DFT results

ordered Hg₀.₃₇₅Zn₀.₆₂₅S₀.₆₂₅Se₀.₃₇₅ (P3m1) by r2SCAN -> formation energy -0.6 eV/atom
VPt2S2Se4 (P3m1), spins ferromagnetic by HSE06+D3(BJ) -> calculated band gap 0.0 eV